DFT results

With LAK on r2SCAN geometries, we obtain for an O atom (of a hydroxyl; neighbours Zn at 2.05 Å (which has 5 O), In at 2.21 Å (5 O), In at 2.37 Å (6 O); H at 0.981 Å; 0.98 Å from the defect) at interstitial H (charge +1; as a hydroxyl; nearest metals In at 2.6 Å, In at 2.6 Å, Zn at 2.8 Å, In at 2.8 Å and Zn at 3.0 Å) in low-density amorphous InGaZnO4 (4.75 g/cm³) (remark: such values missed their lab check; a learned potential made the glass) a ¹⁷O quadrupolar coupling constant C_Q of -6.68 MHz and an EFG asymmetry parameter η of 0.53.